Simulation summary

an O vacancy in a stack of amorphous Al2O3 between TiN(001) electrodes, 5.3 Å from the electrode's outer plane at interface 2, in the amorphous Al2O3, at a site bonded to 3 Al, 8.6×10¹³ per cm²
functional: LAK
remark: one site in one model; not checked against measurements
ΔE for O scavenging from this site into an inner N site of the electrode, displaced N towards or into the interface (negative if favourable): 5.57 eV